Simulation summary

crystal & symmetry & system & theory & remark & result \\
\hline
alpha-quartz silica & - & carbon–sodium complex (C$_{O}$–Na$_{i}$), charge 0, spin 1/2, about C1 symmetry, nucleus: Si with 3 O at 1.61 to 1.62 Å and 1 C at 1.82 Å, 1.82 Å from the atom with the most spin & HSE06 hybrid DFT & - & net unpaired spin inside the atomic Voronoi polyhedron 0.014 electrons; s contribution to the site's PAW-sphere spin magnetisation -0.005 electrons; spin-up minus spin-down p occupation in the atom's PAW sphere -0.005 electrons; d-orbital spin population in the atom's PAW sphere 0.007 electrons \\
δ-ZnCl2(100) & - & reaction Zn* + 2 Cl* + 2 PEt3(g) → Zn vacancy + ZnCl2(PEt3)2(g) at a top Zn atom (originally bonded to 4 Cl), 1.82 nm² cell & ωB97M-V//r2SCAN+rVV10 & not checked against measurements & overall reaction energy, normalized per atom removed 0.24 eV \\
hydroxylated monoclinic ZrO2(-111), with 4.5 bridging OH per nm² & - & surface Zr atom (bonded to 6 O, and to N of the adsorbate; 1.3 Å below the adsorbate-free surface's top heavy atom) beside intact adsorbed (3-aminopropyl)triethoxysilane, coverage 0.75 per nm² & r2SCAN ΔSCF on r2SCAN+rVV10 geometries & its lab check passed, but had no case like this; a bond of the surface opens; less sure for a transition metal in a compound & Zr 3d5/2 BE shift from the substrate signal 0.16 eV; Zr 3d5/2 initial-state shift vs. the substrate line 0.14 eV; final-state contribution to the Zr 3d5/2 core-level shift relative to the substrate peak 0.02 eV \\
the reaction 3 MoO2Br2(g) + 4 SiH4(g) → Mo(s) + 2 MoOBr3(g) + 4 SiO(g) + 8 H2(g) & - & - & RPBE//rev-vdW-DF2 & this method missed its lab check, putting depositions too far uphill & ΔE$_{rxn}$ (electronic) 6.22 eV; Gibbs free energy of reaction at 200 °C and 1 bar partial pressure of each gas 1.45 eV; Gibbs free energy of reaction at 300 °C and 1 bar partial pressure of each gas 0.53 eV; Gibbs free energy of reaction at 400 °C and 1 bar partial pressure of each gas -0.40 eV \\
hydroxylated monoclinic HfO$_{2}$($\bar{1}$11) slab carrying 2.3 terminal OH groups, 2.3 bridging OH groups and 2.3 H$_{2}$O molecules per square nanometer of surface & - & O atom (in C9H21O3Ti; bonded to C and Ti, and to Hf of the surface) of the adsorbed product of the step O-H* + Ti(OiPr)4 → O-Ti(OiPr)3* + iPrOH, coverage 0.76 per nm² & HSE06 ΔSCF on r2SCAN+rVV10 geometries & its lab check passed, but had no case like this; the product may have lower forms & O 1s BE (vs. E$_{vac}$ of the adsorbate-free surface, one-point calibration to experiment) 535.88 eV; O 1s BE shift from the substrate signal 1.16 eV \\
pristine (0001) facet of β-phase Si$_{3}$N$_{4}$ & - & C atom (bonded to H, 2 C and Ru; one of 6 alike) of intact adsorbed Ru(EtCp)2, coverage 0.67 per nm² & HSE06 ΔSCF on r2SCAN+rVV10 geometries & not checked against measurements; the surface is metastable, as it has a lower form; partly dissociated, with a bond stretched by over 18% & core-level C 1s binding-energy shift (relative to C bonded to H, 2 C and Ru in gaseous Ru(EtCp)2, a mean over 6 such atoms) 0.43 eV \\
MgF$_{2}$ (110) & - & ligand transfer F* + AlCl(CH3)2 → Cl* + AlF(CH3)2, which hands Cl to a top Mg atom (originally bonded to 5 F), 1.58 nm² cell & r2SCAN+rVV10 & not checked against measurements & reactant adsorption energy before reaction (negative means binding) -1.97 eV \\
gaseous SbCl3(OMe2)⁺ & - & doublet, cation of: trichloro(dimethyl ether)antimony & ωB97X-D3(BJ) & - & min. Sb-Cl distance (centre to ligand) 2.264 Å; longest center-to-ligand Sb–Cl distance 2.311 Å; d(Sb–O) 2.275 Å; minimum Cl-Sb-Cl angle 103 °; largest ∠Cl–Sb–Cl 104 °; smallest Cl–Sb–O bond angle 92 ° \\
amorphous-phase Ru$_{54}$Al$_{36}$N$_{10}$ & - & melt-quenched & LDA on PBEsol geometries & a learned potential made the glass & DOS at the Fermi level 0.70 states/(eV atom) \\
amorphous InZnO_x (In/Zn = 5/1) & - & O atom (bonded to 4 In; 2.91 Å from the defect) at an O vacancy holding two H (charge 0; as two H on metals; the missing O was bonded to 3 In; nearest metals In at 1.8 Å, In at 2.3 Å, In at 2.4 Å, In at 3.1 Å and In at 3.3 Å) & r2SCAN meta-GGA & such values missed their lab check; a learned potential made the glass & C_Q (e²qQ/h) of ¹⁷O -2.87 MHz; asymmetry parameter of the nuclear quadrupole interaction 0.61 \\
Ni monomer on bare MgO(100) & - & - & DFT (PBEsol) & the same calculation in r2SCAN+rVV10 missed its lab check on metal adatoms & adsorption energy relative to the free atom (negative = bound) -2.093 eV \\
V_O in a-In-Zn-O (In:Zn = 1:1) & - & 162-atom sample no. 3 & HSE06 (relaxed in HSE06) + transition-state theory with r2SCAN prefactors & a learned potential made the glass; not checked against measurements; corrected for the glass's own relaxation & activation energy of diffusion for the defect in the +2 charge state, 100–400 °C 1.03 eV; lg(D$_{0}$ / cm² s⁻¹), charge state +2, Arrhenius fit over 100–400 °C -2.7 \\
the reaction SiH3SiHSiH2* → SiH3SiH* + SiH2* on Co/Si-terminated CoSi2(110) & - & - & rev-vdW-DF2 & this method missed its lab check; the saddle has no imaginary mode on a rigid slab; the barrier may be too low, as DFT didn't follow the whole path & transition-state energy relative to the adsorbed reactant 0.24 eV \\
wurtzite GaN & P63mc & In on Ga's site next to Li on Ga's site, charge -2, Cs symmetry, local vibrational mode: the 7th highest of 9, in a phonon gap & r2SCAN meta-GGA & its lab check passed, but had no case like this & change in harmonic vibrational wavenumber on substituting ⁶Li for ⁷Li in the defect 9.1 cm⁻¹; ν$_{harm}$(¹⁵N) − ν$_{harm}$(¹⁴N) for substitution of one N at a distance of 2.03 Å from the defect Li -3.6 cm⁻¹ \\
(001)-oriented polar orthorhombic ZrO$_{2}$ (space group Pca2_1) between short-circuited (110)-oriented tungsten electrodes & - & 8 cation planes thick, bcc W strained to fit the film, abrupt single-domain model, polarization counted from cubic fluorite, with 1/2 O removed for each outermost cation at its top interface, polarized away from the top interface & LDA on r2SCAN+rVV10 geometries & not checked against measurements & shift in the top-electrode electron injection barrier, referenced to the stoichiometric interface -0.18 eV \\
ZB gallium arsenide & - & arsenic–vacancy complex (As$_{Ga}$–v$_{Ga}$), net spin 2 μB at charge +1 and 1 μB at charge 0 & HSE06 + one-dimensional multiphonon theory & the same atoms are lower as another defect; the spin is unsure; the carrier changes its orbital on the way; from an extrapolated curve; near or past the s-wave limit, so it only shows fast capture; such values missed their lab check badly, and real capture can be far faster & hole capture cross section by direct multiphonon emission at room temperature for the defect in charge state 0 5.7e-14 cm²; hole capture cross section by direct multiphonon emission at 150 K for the defect in charge state 0 1.1e-13 cm²; hole capture cross section by direct multiphonon emission at 450 K for the defect in charge state 0 3.9e-14 cm²; hole trapping coefficient at room temperature via direct multiphonon emission, trap charge state 0 prior to capture 8.7e-07 cm³/s; thermal activation energy of σ$_{p}$ near 300 K, hole capture by the defect in charge state 0 -0.02 eV \\
diamond-cubic germanium & Fd$\bar{3}$m, no. 227 & sulfur–silicon complex (S$_{Ge}$–Si$_{Ge}$), at the measured lattice, charge +1, spin 1/2, about Cs symmetry, nucleus: Ge with 4 Ge at 2.44 to 2.45 Å, 3.92 Å from the atom with the most spin & HSE06 hybrid DFT & the isotropic part lacks core polarization & ⁷³Ge principal hyperfine coupling constant of smallest magnitude -16.6 MHz; germanium-73 hyperfine tensor eigenvalue with the middle absolute value -17.3 MHz; principal ⁷³Ge HFCC of greatest magnitude -21.8 MHz \\
amorphous In2O3 & - & O atom (bonded to 3 In; 2.61 Å from the defect) at interstitial H (charge +1; as a hydroxyl; nearest metals In at 2.6 Å, In at 2.6 Å, In at 2.6 Å, In at 2.7 Å and In at 2.8 Å) & HSE06 on r2SCAN geometries & such values missed their lab check; a learned potential made the glass & C_Q (e²qQ/h) of ¹⁷O 4.07 MHz \\
TiO$_{2}$ in the amorphous state & - & reaction Ti-O + HBr → Ti-Br + H-O of one molecule with one Ti-O bond, mean over 2 typical bonds & r2SCAN+rVV10 & this method missed its lab check on reaction energies; a learned potential made the glass; the search is unsure in glasses with a metal; many such bonds gave no path; at some sites the attacked bond doesn't fully break & ΔE$_{rxn}$ (vs. free molecule + empty glass, negative = favourable) 1.69 eV \\
Si dangling bond back-bonded to three Si atoms near the HfSiO$_{4}$/Si(001) interface & - & 0.5 Å into the Si from interface 2, the lower (001) face of Si against HfSiO4, total charge 0, reaction: Si-H + H′2 → Si-H′ + HH′ & HSE06 + transition-state theory with a kT/h prefactor & one path at one site in one model; this method missed its lab check & log10 k$_{f}$ (k$_{f}$ in s⁻¹, ZPE-corrected) at 125 °C -17.6; log10 k$_{f}$ (k$_{f}$ in s⁻¹, ZPE-corrected) at 400 °C -4.9; zero-point-corrected log10 of the reverse reaction rate in s⁻¹ at 125 °C -18.1; zero-point-corrected log10 of the reverse reaction rate in s⁻¹ at 400 °C -5.2 \\
one F atom on free-standing monolayer h-BN with a four-atom hole (one N and its three neighbours) & - & at the transition state for passing through & rev-vdW-DF2 on r2SCAN+rVV10 geometries & bonds of the sheet break open & total magnetic moment μ$_{tot}$ (spin contribution) 1 μ_B \\
NaCl-type AlN with 8.33% Li and 8.33% V substitution on the cation sublattice & - & stress-free, one quasi-random Al40Li4V4N48 cell & DFT (PBEsol) & not checked against measurements & lattice parameter a 4.059 Å \\
zinc-blende InP & F-43m & interstitial C, neutral, 2 unpaired electrons, 1e20 defects/cm³ & r2SCAN + T-matrix and Boltzmann transport & this method missed its lab check; leaves out scattering by the defect's spin or reorientation; rough, as an atom is too loosely held to be harmonic & lattice thermal conductivity at room temperature with a boundary scattering length of 20 nm 3.84 W/(m·K); lattice thermal conductivity at room temperature with a boundary scattering length of 100 nm 8.07 W/(m·K); lattice thermal conductivity at room temperature with a boundary scattering length of 1000 nm 14.1 W/(m·K) \\
the reaction RuOF4* → RuOF3* + F* on Ru(0001) precovered with 11.8 F per nm² & - & 1.02 nm² cell & harmonic transition-state theory on rev-vdW-DF2 & this method missed its lab check on clean surfaces' barriers; may be too fast, as any rise to the separated fragments isn't counted & log10 of the forward rate constant in s⁻¹ at 200 °C -0.9; log10 of the forward rate constant in s⁻¹ at 300 °C 1.0; log10 of the forward rate constant in s⁻¹ at 400 °C 2.3; log10(reaction probability per collision from the gas) at 300 °C, site blocking by the layer ignored -13.1 \\